{"formula": "1T-VS2", "sg": "P-3m1", "case": "Al substituting for V, 25% Al", "xc": "LDA (VWN)", "average DOS within approximately ±0.4 eV of the Fermi level [states/eV per atom]": 0.683, "spin polarization near E_F [%]": 17.83, "total spin magnetic moment of the cell [μB]": 0.869, "maximum local spin moment [μB]": 0.299}
{"formula": "chromium gallium carbide MAX phase", "case": "Be incorporated on the Ga sublattice, 1 in 8", "xc": "r2SCAN+rVV10", "average DOS within approximately ±0.4 eV of the Fermi level [states/eV per atom]": 0.743}
{"formula": "tetragonal HfN₄NbZr₂", "sg": "P4/mmm", "case": "(1 1 0) face, 6.7 Å film", "xc": "r²SCAN", "electron work function [eV]": 2.20}
{"formula": "triclinic NiYZn₁₁", "sg": "P-1", "case": "neutral Ni on the Zn site (next to 10 Zn), 26-atom cell, from the pure elements", "xc": "optB88-vdW", "remark": "doubtful: it includes the strain energy of another functional's geometry", "defect formation energy [eV]": -0.63}
{"formula": "RbS₂Sc", "case": "(11-20)-oriented slab, about 10 Å thick", "xc": "TASK", "theoretical energy gap [eV]": 2.58}
{"formula": "monoclinic Cu₅Pt₇", "sg": "C2/m", "case": "(0 1 0) face, 12.1 Å film", "xc": "HSE", "average DOS within approximately ±0.2 eV of the Fermi level [states/eV per atom]": 0.686}
{"formula": "BaUTe4", "sg": "C2/m", "xc": "MACE-MPA-0 (machine-learned potential)", "volume per atom [Å3/atom]": 35.0}
{"formula": "tetragonal Mg₂TiZr", "sg": "P4mm", "xc": "r2SCAN+D3(BJ)", "average DOS within approximately ±0.2 eV of the Fermi level [states/eV per atom]": 0.570, "average v_F [10⁵ m/s]": 3.487}